DFT results

Formula, Symmetry, System, Functional, Remark, Substitution energy [eV]
Hf₃TiN₄, "Pmmm, orthorhombic", "W_Hf (site 1 of 2), 1 in 12", optB88-vdW, doubtful: it includes the strain energy of another functional's geometry, 3.6